DFT results

InP: InP with 2 C and 2 O added, and 1 In and 1 P removed, in charge state −2, structure 0179c5
functional: PBEsol
ΔE vs. initial structure: -3.30 eV

TaNiAs (space group Pnma)
functional: r2SCAN
volumetric mass density: 12.41 g/cm3
E$_{hull}$ (compound itself excluded from the hull): 30 meV/atom
cohesive energy E$_c$: 5.61 eV/atom
electronic DOS g(E$_F$): 0.12 per eV per atom

PdPtSb2 (space group P-3m1), (11-20) surface
functional: learned potential, on a structure that it relaxed and DFT didn't
ΔE_C* (MLFF energy and relaxation, not DFT-relaxed): 4.10 eV
CH$_3$ adsorption energy from a machine learning potential (structure relaxed with that potential, not DFT): 0.71 eV
E$_{ads}$(C) − E$_{ads}$(CH$_3$) (ML potential energies and geometry, not DFT-relaxed): 3.38 eV

YBiO$_3$ (space group R$\bar{3}$)
functional: r2SCAN+D4
ΔH$_f$: -2.5 eV/atom